| Crystal | Space group | System | Functional | Remark | Result |
|---|---|---|---|---|---|
| Al2Cu | P-3m1 | - | GGA-PBEsol | - | mean density of states in a window of roughly ±0.2 eV centred on EF 0.245 states/eV per atom; average electron speed at the Fermi level 10.07 10⁵ m/s |
| SnGa₃ | Cm | (010) slab, 5.2 Å thick | GGA-PBE | - | mean density of states in a window of roughly ±0.2 eV centred on EF 0.609 states/eV per atom |
| FeB-type MnB | Pnma | (001) surface, 6.2 Å film | GGA-PBE | - | mean density of states in a window of roughly ±0.2 eV centred on EF 0.730 states/eV per atom; spin polarization near the Fermi level 22.38 %; maximum spin magnetic moment on a single atom 2.519 μB |
| Li2Au5 | C2/m | (100) surface, 14.0 Å film | DFT-LDA | - | mean density of states in a window of roughly ±0.2 eV centred on EF 0.277 states/eV per atom |
| CuSn | - | (10-10)-oriented film, ~11 Å thick | DFT-LDA | doubtful | mean density of states in a window of roughly ±0.2 eV centred on EF 0.471 states/eV per atom |
| Sn₂AgLi₂ | I4₁/amd | - | GGA-PBE | - | mean density of states in a window of roughly ±0.2 eV centred on EF 0.240 states/eV per atom |
| VBiS₂Se₂ | Pm | - | SCAN | doubtful | mean density of states in a window of roughly ±0.2 eV centred on EF 0.146 states/eV per atom |
| ordered Zr₀.₂Ti₀.₈N | I4/m | (001) slab, 8.6 Å thick | GGA-PBE | - | mean density of states in a window of roughly ±0.2 eV centred on EF 0.466 states/eV per atom |